Computed values

At the DFT-r2SCAN level, Zr5SiBi3 (space group P63/mcm, #193) shows a principal EFG component V_zz at the Si site of 3.72 ×10²¹ V/m², an EFG asymmetry parameter η at the Si site of 0.00, a principal EFG component V_zz at the Bi site of -19.3 ×10²¹ V/m², an EFG asymmetry parameter η at the Bi site of 0.81, a Bi quadrupolar coupling constant C_Q (absolute value) of 197 MHz and a Bi NQR frequency ν_NQR (highest line) of 31.0 MHz.

At the DFT-r2SCAN level, Pt3B (space group P6322, #182) shows a principal EFG component V_zz at the B site of 0.04 ×10²¹ V/m².

At the DFT-r2SCAN level, AgAu4Zn4 (space group I4/m, #87) shows a principal EFG component V_zz at the Ag site of -5.19 ×10²¹ V/m², an EFG asymmetry parameter η at the Ag site of 0.00, a principal EFG component V_zz at the Zn site of 3.34 ×10²¹ V/m², an EFG asymmetry parameter η at the Zn site of 0.64, a Zn quadrupolar coupling constant C_Q (absolute value) of 9.84 MHz and a Zn NQR frequency ν_NQR (highest line) of 2.76 MHz.

At the DFT-r2SCAN level, ScNb3S6 (space group P6322, #182) shows a principal EFG component V_zz at the Sc site of -3.50 ×10²¹ V/m², an EFG asymmetry parameter η at the Sc site of 0.00, a Sc quadrupolar coupling constant C_Q (absolute value) of 18.6 MHz, a Sc NQR frequency ν_NQR (highest line) of 3.99 MHz, a principal EFG component V_zz at the S site of 2.06 ×10²¹ V/m² and an EFG asymmetry parameter η at the S site of 0.71.